* RbMgCrF$_6$ (P312), (11$\bar{2}$0) face, 5.2 Å thin film: DFT (PBEsol) surface energy σ 0.62 J/m²
* La$_4$NiPt$_5$Mn$_2$Si$_8$ (Fmm2): HSE06 hybrid DFT net magnetic moment μ 0.41 Bohr magnetons per atom
* La$_3$Y$_5$O$_{12}$ (Pm): HSE06 hybrid DFT formation energy from the elements -3.59 eV atom⁻¹
* TiPd2Zn3 (P4mm), (110) surface, 9.0 Å film: HSE06 hybrid DFT net magnetic moment μ 0.16 Bohr magnetons per atom
* In$_4$P$_2$AsSb (Cm), neutral Cu interstitial (Cu$_{i}$), 32-atom simulation cell: HSE06 hybrid DFT computed largest energy gap near the Fermi level 0.277 eV, computed HOMO-LUMO gap 0.000 eV
* CoPtO$_3$ (Cmmm): r2SCAN-L net magnetic moment μ 0.38 Bohr magnetons per atom
* Hf$_2$Zr$_2$S$_7$Se (P3m1), neutral Hf self-interstitial (Hf$_{i}$), 48-atom simulation cell: r2SCAN+rVV10 (remark: doubtful) M$_{tot}$ per cell 0.444 Bohr magnetons, largest local spin magnetic moment μ$_{spin}$ 0.040 Bohr magnetons
* Cu$_2$SiSe$_4$ (I$\bar{4}$2m), Br at the Se position (Br$_{Se}$), substitution level 1/20: EV93 DOS near E$_F$ (about ±0.4 eV) 0.703 states/eV per atom
* IrRhCoNi (R3m), (11$\bar{2}$0) face, 6.6 Å thin film: DFT (PBEsol) mean nearest-neighbour distance 2.433 Å, z$_{max}$ − z$_{min}$ of the slab's atomic positions 5.136 Å, smallest interatomic separation 2.334 Å
* La$_4$NiGa$_3$ (Pmm2), Y at the La position (Y$_{La}$) (9-fold site), substitution level 1/16: SOGGA DOS near E$_F$ (about ±0.4 eV) 1.020 states/eV per atom
* KNaPdS$_2$ (Cmc2$_1$), neutral Pd vacancy (V$_{Pd}$), 50-atom simulation cell: r2SCAN+D3(BJ) (remark: doubtful) M$_{tot}$ per cell 1.999 Bohr magnetons
* Mg2Pd2Ga3, (001) film, about 12 Å thick (on the ordered crystal's own axes), with Zn for the outermost Ga: DFT (PBEsol) work function Φ 4.00 eV